Computed values

Nb3Fe on amorphous ZrO2 by r²SCAN with HSE06 band edges (remark: a learned potential made the glass; doubtful) → hole barrier height 4.06 eV